DFT results

[DFT-PBEsol] Co2NiCuAl4 (P4/mmm), neutral Al vacancy, 32-atom cell: average outward displacement of the defect's nearest neighbors = -0.030 Å, largest displacement of a host atom = 0.180 Å
[DFT (r2SCAN)] cubic AlCoRu (No. 216), neutral antisite aluminum on the cobalt sublattice, 24-site supercell: N(E) within ~0.4 eV of EF = 0.596 states/eV per atom, spin polarisation of the electronic states near the Fermi level = -36.02 %, M_tot per cell = 18.86 Bohr magnetons, largest on-site spin moment = 2.050 Bohr magnetons
[DFT (r2SCAN)] rhombohedral ordered Zr0.8Ti0.2C (No. 166), neutral nitrogen interstitial, 30-site supercell: largest displacement of a host atom = 0.292 Å
[DFT (r2SCAN)] L21 GaNi2Nb, hafnium at the niobium position, 1 out of 8: N(E) within ~0.4 eV of EF = 0.626 states/eV per atom
[DFT (r2SCAN)] Ga2Ba3, thin (110)-oriented layer, with a thickness of about 12 Å: N(E) within ~0.2 eV of EF = 0.800 states/eV per atom
[SG4] monoclinic Al2HgZn3Ba2Ge2 (No. 5): N(E) within ~0.4 eV of EF = 0.337 states/eV per atom
[hybrid DFT (HSE06)] SbSeCl, bromine at the chlorine position in a sheet, 1 out of 12 (remark: doubtful): VBM depth below vacuum = 6.3 eV
[DFT (r2SCAN)] cubic AuNi4S8 (No. 216), iron at the gold position, 1 out of 4: substitution energy E_sub = -1.1 eV